Calculated properties

[MACE-MPA-0 (machine-learned potential)] Al₉NiPt₅ in R3: formation energy = -0.9 eV/atom